Within Boltzmann equation in PET-MAD, on a structure that the potential relaxed and DFT didn't, ordered Ga0.5Al0.5P [P-4m2] (temperature: 300, grain: 20) is found to have a direction-averaged κL for 20 nm grains at room temperature from the phonon BTE with an MLIP of 7.42 W m⁻¹ K⁻¹.
Within Boltzmann equation in PET-MAD, on a structure that the potential relaxed and DFT didn't, ZnAl2SnN4 [P-42m] (temperature: 300, grain: 20) is found to have a direction-averaged κL for 20 nm grains at room temperature from the phonon BTE with an MLIP of 11.21 W m⁻¹ K⁻¹.
K2Cu4O3 [I-4m2] (temperature: 300, grain: 20) was studied in Boltzmann equation in PET-MAD, on a structure that the potential relaxed and DFT didn't, where its direction-averaged κL for 20 nm grains at room temperature from the phonon BTE with an MLIP equals 0.58 W m⁻¹ K⁻¹.
Within Boltzmann equation in PET-MAD, on a structure that the potential relaxed and DFT didn't, ZnAl4P4S [R3m] (temperature: 300, grain: 20) is found to have a direction-averaged κL for 20 nm grains at room temperature from the phonon BTE with an MLIP of 6.38 W m⁻¹ K⁻¹.
zinc selenide [F-43m] (temperature: 300, grain: 20) was studied in Boltzmann equation in PET-MAD, on a structure that the potential relaxed and DFT didn't, where its direction-averaged κL for 20 nm grains at room temperature from the phonon BTE with an MLIP equals 4.48 W m⁻¹ K⁻¹.
Within Boltzmann equation in PET-MAD, on a structure that the potential relaxed and DFT didn't, Mg2ZnN2 [R-3m] (temperature: 300, grain: 20) is found to have a direction-averaged κL for 20 nm grains at room temperature from the phonon BTE with an MLIP of 9.36 W m⁻¹ K⁻¹.
lithium niobite [P63/mmc] (temperature: 300, grain: 20) was studied in Boltzmann equation in PET-MAD, on a structure that the potential relaxed and DFT didn't, where its direction-averaged κL for 20 nm grains at room temperature from the phonon BTE with an MLIP equals 6.93 W m⁻¹ K⁻¹.
Within Boltzmann equation in PET-MAD, on a structure that the potential relaxed and DFT didn't, YHSe [P-6m2] (temperature: 300, grain: 20) is found to have a direction-averaged κL for 20 nm grains at room temperature from the phonon BTE with an MLIP of 6.47 W m⁻¹ K⁻¹.
Within Boltzmann equation in PET-MAD, on a structure that the potential relaxed and DFT didn't, Zn2GaPN4 [I-42m] (temperature: 300, grain: 20) is found to have a direction-averaged κL for 20 nm grains at room temperature from the phonon BTE with an MLIP of 6.48 W m⁻¹ K⁻¹.
Within Boltzmann equation in PET-MAD, on a structure that the potential relaxed and DFT didn't, BeGeN2 [Pmc21] (temperature: 300, grain: 20) is found to have a direction-averaged κL for 20 nm grains at room temperature from the phonon BTE with an MLIP of 14.78 W m⁻¹ K⁻¹.
ZnGa2ON2 [P3m1] (temperature: 300, grain: 20) was studied in Boltzmann equation in PET-MAD, on a structure that the potential relaxed and DFT didn't, where its direction-averaged κL for 20 nm grains at room temperature from the phonon BTE with an MLIP equals 11.25 W m⁻¹ K⁻¹.
Mg4NiO5 [I4/mmm] (temperature: 300, grain: 20) was studied in Boltzmann equation in PET-OMat, on a structure that the potential relaxed and DFT didn't, where its direction-averaged κL for 20 nm grains at room temperature from the phonon BTE with an MLIP equals 8.94 W m⁻¹ K⁻¹.
Within Boltzmann equation in PET-MAD, on a structure that the potential relaxed and DFT didn't, BeSc2S4 [Fd-3m] (temperature: 300, grain: 20) is found to have a direction-averaged κL for 20 nm grains at room temperature from the phonon BTE with an MLIP of 3.88 W m⁻¹ K⁻¹.
Within Boltzmann equation in PET-MAD, on a structure that the potential relaxed and DFT didn't, Zn4B6O13 [I-43m] (temperature: 300, grain: 20) is found to have a direction-averaged κL for 20 nm grains at room temperature from the phonon BTE with an MLIP of 4.86 W m⁻¹ K⁻¹.
Within Boltzmann equation in PET-MAD, on a structure that the potential relaxed and DFT didn't, ZnSi2Se [R3m] (temperature: 300, grain: 20) is found to have a direction-averaged κL for 20 nm grains at room temperature from the phonon BTE with an MLIP of 6.19 W m⁻¹ K⁻¹.
magnesium sulfide [F-43m] (temperature: 300, grain: 20) was studied in Boltzmann equation in PET-MAD, on a structure that the potential relaxed and DFT didn't, where its direction-averaged κL for 20 nm grains at room temperature from the phonon BTE with an MLIP equals 10.74 W m⁻¹ K⁻¹.
Within Boltzmann equation in PET-MAD, on a structure that the potential relaxed and DFT didn't, Be2AlAsTe2 [P3m1] (temperature: 300, grain: 20) is found to have a direction-averaged κL for 20 nm grains at room temperature from the phonon BTE with an MLIP of 6.10 W m⁻¹ K⁻¹.
Within Boltzmann equation in PET-MAD, on a structure that the potential relaxed and DFT didn't, GaAl3N4 [P-4m2] (temperature: 300, grain: 20) is found to have a direction-averaged κL for 20 nm grains at room temperature from the phonon BTE with an MLIP of 19.12 W m⁻¹ K⁻¹.
Within Boltzmann equation in PET-MAD, on a structure that the potential relaxed and DFT didn't, Hf2TaO2N3 [Cmcm] (temperature: 300, grain: 20) is found to have a direction-averaged κL for 20 nm grains at room temperature from the phonon BTE with an MLIP of 4.39 W m⁻¹ K⁻¹.
Ca2Mg2AlON3 [P3m1] (temperature: 300, grain: 20) was studied in Boltzmann equation in PET-MAD, on a structure that the potential relaxed and DFT didn't, where its direction-averaged κL for 20 nm grains at room temperature from the phonon BTE with an MLIP equals 4.94 W m⁻¹ K⁻¹.
Mg4MnO5 [R-3m] (temperature: 300, grain: 20) was studied in Boltzmann equation in PET-OMat, on a structure that the potential relaxed and DFT didn't, where its direction-averaged κL for 20 nm grains at room temperature from the phonon BTE with an MLIP equals 8.20 W m⁻¹ K⁻¹.
ordered Ga0.2Al0.8N [R3m] (temperature: 300, grain: 20) was studied in Boltzmann equation in PET-MAD, on a structure that the potential relaxed and DFT didn't, where its direction-averaged κL for 20 nm grains at room temperature from the phonon BTE with an MLIP equals 22.12 W m⁻¹ K⁻¹.
MgTiSb2O8 [Cmm2] (temperature: 300, grain: 20) was studied in Boltzmann equation in PET-MAD, on a structure that the potential relaxed and DFT didn't, where its direction-averaged κL for 20 nm grains at room temperature from the phonon BTE with an MLIP equals 5.94 W m⁻¹ K⁻¹.
Within Boltzmann equation in PET-MAD, on a structure that the potential relaxed and DFT didn't, zinc oxide [F-43m] (temperature: 300, grain: 20) is found to have a direction-averaged κL for 20 nm grains at room temperature from the phonon BTE with an MLIP of 12.72 W m⁻¹ K⁻¹.